DFT results

compound & space group & case & theory & cell volume per atom [Å3/atom] \\
\hline
Li$_{2}$Na$_{2}$Cs$_{4}$TeSe$_{3}$ & Fmm2 & at a pressure of 1.5 GPa & DFT-PBEsol & 30.0 \\